{"formula": "amorphous oxide with a metal composition of In:Ga:Zn = 2:3:1", "case": "O atom (bonded to 1 In and 2 Zn at 1.92 to 2.02 Å), defect-free quenched configuration #4", "xc": "r²SCAN", "remark": "such values missed their lab check; a learned potential made the glass", "¹⁷O quadrupole coupling C_Q (eQV_zz/h) [MHz]": 4.40, "quadrupolar asymmetry": 0.12}
{"formula": "low-cristobalite SiO2(101) (single-silanol coverage: 4.9 nm⁻²)", "case": "band of the Mo-C stretch of CH3 bonded to Mo (one mode per cell) at the reacting site after the step O-MoCl4* + AlMe3 → O-MoMeCl3* + AlMe2Cl (earlier: MoCl5 binds at O-H and loses Cl as HCl), cell covering 1.6 square nanometres", "xc": "GGA-PBEsol", "remark": "not checked against measurements; the product may have lower forms", "IR intensity per cell with the field normal to the surface [km/mol]": 14}
{"formula": "Mo(acac)3 adsorbed on Mo(110) precovered with 4.6 CH3 per nm²", "case": "1.75 nm² cell, acac: acetylacetonate", "xc": "rev-vdW-DF2", "shortest Mo(adsorbate)–Mo(surface) bond length [angstrom]": 2.59, "minimum bond length from adsorbed-species carbon to surface molybdenum [angstrom]": 2.37, "minimum bond length from adsorbed-species hydrogen to surface molybdenum [angstrom]": 2.03, "minimum bond length from adsorbed-species oxygen to surface molybdenum [angstrom]": 2.07, "C–H bond distance in the adsorbate [angstrom]": 1.15, "longest carbon-carbon bond length in the adsorbate [angstrom]": 1.52}
{"formula": "AlN", "case": "Al-site Ni, charge -2, spin 1/2, about Cs symmetry, nucleus: Al with 4 N at 1.83 to 1.91 Å, 3.1 Å from the atom with the most spin, mean of 2 alike", "xc": "DD-PBE0 on HSE06 geometries", "²⁷Al nuclear quadrupole coupling constant (NQCC) [MHz]": -5.49, "Voronoi spin population of the atom [electrons]": 0.003}